Computed values

formula & symmetry & functional & result \\
\hline
rhombohedral NdAl₃(BO₃)₄ & - & r2SCAN meta-GGA & mean Bader basin volume (Nd) 15.6 Å³; mean Bader basin volume (Al) 3.2 Å³; mean Bader basin volume (B) 1.4 Å³; mean Bader basin volume (O) 12.8 Å³ \\
tetragonal Sr₂Pd₄AlGe₃ & P4̄m2 & r2SCAN meta-GGA & plasma frequency 4.68 eV; rms Fermi velocity 5.61 ×10⁵ m/s; resistivity times mean free path 13.1 ×10⁻¹⁶ Ω m²; lowest plasma frequency 3.48 eV; highest plasma frequency 5.17 eV; resistivity times mean free path along best axis 10.4 ×10⁻¹⁶ Ω m² \\